Simulation summary

PET-OMAD-S (machine-learned potential) run on C₄TaZr₅ in P3m1, under 3 GPa pressure finished: cell volume per atom = 14.8 Å3/atom
CHGNet 0.3.0 (machine-learned potential) run on LiInSe2 in Pna21, -2% biaxial strain in the (010) plane finished: cell volume per atom = 27.0 Å3/atom